Computed values

Formula; Symmetry; Case; measured; Functional; Remark; Result
As1 In2 Se1; P4/mmm, tetragonal; (100) facet; -; DFT (PBEsol); -; work function 4.23 eV
chalcopyrite zinc tin antimonide; -; -; -; r2SCAN+rVV10; -; volume 31.1 Å³/atom
Sb1 Se4 Te1; P2, monoclinic; -; -; r2SCAN+rVV10; -; "density 5.49 g/cm³; energy above competing phases 38 meV/atom; cohesive energy 2.77 eV/atom"
Pt5 Rh4; I4/mmm, tetragonal; (301) facet; -; DFT (r2SCAN); -; work function 5.45 eV
Cs1 O2 Sm1; P6_3/mmc, hexagonal; -; -; hybrid DFT (HSE06); 4f levels left out; computed least direct gap 4.36 eV
L12 zirconium trialuminide; Pm-3m, cubic; -; ZrAl3 (tetragonal, I4/mmm): band gap 0 eV (a metal, no gap); r2SCAN+rVV10; -; computed band gap 0.00 eV
Au1 Sb3 Zr2; P-4m2, tetragonal; -; -; r2SCAN+rVV10; -; formation energy -0.40 eV/atom
NiSnP; Pbca; (100) surface, no spin; -; DFT (r2SCAN); -; work function 4.61 eV
Co2 Ge1 In1; Fm-3m, cubic; -; -; DFT (r2SCAN); -; "largest atomic moment 0.96 μB; magnetisation 0.36 T; size of the spin polarisation at Fermi level 9 %; lead of parallel spins over the best other order 49 meV per magnetic atom"
Mo4 Ta3; I4/mmm, tetragonal; -; -; RPBE; -; adsorption energy of CO by RPBE -1.648 eV
In1 Sb1 Sn1; P3m1, trigonal; interstitial Cl atom; -; r2SCAN+rVV10; sensitive to the k-mesh, with the framework broken; binding energy of one added Cl atom 0.65 eV
Ba1 Ga2 Mg3; C2/m, monoclinic; interstitial N atom; -; DFT (r2SCAN); -; "binding energy of one added N atom 0.70 eV; volume that one added N atom takes up 1.9 Å³; change of the cell's net moment with one N atom added 0.00 μB"